First-principles data

F diffusing along the Ir(111)/TiN(111) CSL interface (Ti termination), surface cell ratio 16:13, misorientation 13.9°, ε1 = 0.8% and ε2 = 0.8% in TiN
functional: DFT-PBEsol
remark: the same calculation in r2SCAN missed its lab check; an idealized interface; metastable, as the host can rebuild around the defect
E_m of the substitutional F–Ir vacancy pair along [-101]: 3.05 eV
E_m of the substitutional F–Ir vacancy pair along [1-21]: 3.05 eV